Simulation summary

- orthorhombic In<sub>2</sub>Ga<sub>2</sub>P<sub>3</sub>Bi in Cmm2: HSE calculated minimum direct band gap 0.250 eV
- monoclinic lithium gallium scandium oxide Li<sub>2</sub>GaScO<sub>4</sub> in P2/m: GGA-PBEsol (remark: without LO-TO splitting) maximum zone-center phonon frequency (no LO-TO splitting) 585 cm^-1
- triclinic Hg<sub>2</sub>Ag<sub>2</sub>P<sub>2</sub>Se<sub>7</sub>S in P1: PET-OMAD-S+D3(BJ) (machine-learned potential) shear modulus (VRH average) 19.30 GPa, E<sub>VRH</sub> 50.75 GPa, highest Γ-point phonon frequency of the simulation cell 477.4 cm^-1, alloy formation enthalpy from the Pc parent compounds AgHgPS<sub>4</sub> and AgHgPSe<sub>4</sub> 2.659 meV atom⁻¹, polycrystalline Poisson's ratio ν (Hill average) 0.314, longitudinal sound velocity v<sub>l</sub> (polycrystalline) 3.255 km s⁻¹
- orthorhombic Al<sub>3</sub>B<sub>2</sub>As<sub>5</sub> in Imm2: PET-OMat-S+D3(BJ) (machine-learned potential) shear modulus (VRH average) 56.55 GPa, E<sub>VRH</sub> 140.2 GPa, polycrystalline Poisson's ratio ν (Hill average) 0.239, Vickers hardness H<sub>V</sub> from an empirical formula 8.539 GPa, longitudinal sound velocity v<sub>l</sub> (polycrystalline) 6.260 km s⁻¹, S-wave velocity of the polycrystalline material 3.664 km s⁻¹
- rhombohedral Lu<sub>2</sub>TeS in R-3m: GGA-PBEsol frequency of the lowest Γ-point optical mode (negative values denote imaginary frequencies) 104.4 cm^-1, phonon contribution to the basal-plane electrical resistivity at 300 K 38.37 μΩ-cm, phonon resistivity ρ<sub>ph</sub> parallel to c at T = 300 K 176.6 μΩ-cm, λ<sub>ep</sub> 0.344, electron mean free path at 300 K 10.06 nm
- CuAgGeSeTe2 in P21: LDA (remark: doubtful: it includes the strain energy of another functional's geometry) formation enthalpy -0.04 eV/atom
- tetragonal RuO<sub>2</sub> (ruthenium dioxide) in P4<sub>2</sub>/mnm, applied [110]–[001] shear of +1.8%: GGA-PBEsol unscreened plasma energy averaged over polarisation directions 3.620 eV, direction-averaged ρλ 11.91 10⁻¹⁶ Ω m², total energy per atom referenced to zero strain 1.195 meV atom⁻¹, shear stress 2.077 GPa; vs experiment: unstrained RuO2 (P42/mnm): plasma energy = 5.22 eV (Drude term of Drude-Lorentz fit, bulk)
- monoclinic rubidium thallium indium oxide Rb<sub>2</sub>TlInO<sub>4</sub> in P2/m: LDA calculated VBM–CBM gap 1.17 eV